{"formula": "AlGa3C2O2", "sg": "Fmm2", "xc": "SCAN+rVV10", "energy of mixing from Al2CO and Ga2CO in the P-4m2 structure [meV/atom]": -12.31}